DFT results

r2SCAN+D3(BJ) gives a 2D sheet of MoTe4Br (P-1) (1 layer) a CBM depth below vacuum of 4.04 eV.
rev-vdW-DF2 gives a 2D sheet of BN (boron nitride) (Fmm2) (2 layers) an energy of cleavage of 0.37 J m-2.
Experimentally, bulk ZnO (wurtzite, P63mc) has a band gap of 3.2 eV. HSE06@PBE predicts that a (10-10) slab of zincite (zinc oxide) (11.4 Å film) has a theoretical minimum vertical band gap of 2.515 eV.
DFT-PBEsol predicts that a (0001) slab of geikielite (magnesium titanate) (R-3) (18.5 Å film) has a surface formation energy of 1.12 J m-2.
DFT (r2SCAN) predicts that an indium-on-aluminum substitution (4-fold site) in Al2NP (R3m) (1 in 14) has a theoretical highest occupied to lowest unoccupied eigenvalue gap of 0.000 eV.
LAK gives the (010) Ge2BiSbTe5 surface (Cm) (12.1 Å film) a theoretical minimum vertical band gap of 0.509 eV.
DFT-PBE predicts that ordered Zr0.75Ti0.25O2 (I-42m) has a theoretical energy band gap of 3.48 eV.
DFT-PBE gives the (010) surface of Si2GeN4 (P21/m) (4.4 Å film) (remark: doubtful: it includes the strain energy of another functional's geometry) a surface formation energy of 2.53 J m-2.
DFT-PBEsol gives ScGaO3 (C2/m) a static relative permittivity of 13.4.
DFT (LDA) gives Ta2TiC3 (Immm) a DOS within ~0.2 eV of E_F of 0.314 states/eV per atom.
DFT-PBEsol predicts that ordered Sn0.5Ge0.5 (F-43m) has a DOS within ~0.4 eV of E_F of 0.059 states/eV per atom.
DFT-PBE gives B4SbP3 (P-43m) a unit-cell edge length a of 4.729 Å.
RPBE predicts that the (0001) rhombohedral trinickel disulfide surface (7.1 Å film) (remark: doubtful: it includes the strain energy of another functional's geometry) has a surface formation energy of 0.99 J m-2.
DFT-PBE gives the (100) surface of TlBiSSe (C2/m) (7.5 Å film) a mean nearest-neighbour (NN) spacing of 2.932 Å, a film thickness measured between the outermost atomic centers of 6.697 Å and a shortest interatomic distance d_min of 2.877 Å.
Experimentally, BaO (Fm-3m) has an electron affinity of 1.3 eV. PBE+D4 gives the (110) rocksalt barium oxide surface (Fm-3m) (9.9 Å film) a CBM depth below vacuum of 1.25 eV.
DFT-PBE predicts that Al2ScGaO6 (Cm) has an average distance d_avg from Ga to the 4 nearest atoms of 1.929 Å and an average distance d_avg from Sc to the 4 nearest atoms of 2.009 Å.
Experiment gives InP (phase not stated) an ionisation energy of 5.69 eV (photothreshold). DFT-PBEsol gives the (10-10) wurtzite indium phosphide surface (P63mc) (3.6 Å film) an ionisation energy of 5.30 eV.
hybrid DFT (HSE06) predicts that the (001) KSbO2 surface (C2/c) (4.6 Å film) has a CBM depth below vacuum of 1.92 eV.
DFT-PBEsol gives the (010) Ba2BiTaO6 surface (C2/m) (12.1 Å film) a surface formation energy of 0.69 J m-2.
DFT-PBEsol gives WTe2MoO12 (P4/mmm) (remark: doubtful: the gap is so narrow that the bands may be inverted) a reciprocal of the direction-averaged inverse hole effective mass of 1.457 m₀.
revPBE gives Te substituting for As (next to 4 Ga) in Ga2AlAs3 (P3m1) (1 in 12) (remark: doubtful: it includes the strain energy of another functional's geometry) a ΔE_sub of 0.71 eV.
In experiments on P3N5 (phase not stated), the formation enthalpy is -71.4 kcal/mol (298 K). DFT (r2SCAN) predicts that gamma-P3N5 (Imm2) (remark: doubtful) has a formation energy from the elements of -0.41 eV/atom.
HSE06@PBE predicts that the (001) surface of ZrHfO4 (P2/c) (5.3 Å film) has a theoretical energy band gap of 5.53 eV.
PET-OMat-S (machine-learned potential) gives the (001) monoclinic lanthanum tantalate surface (3.8 Å film) a surface formation energy of 0.65 J m-2.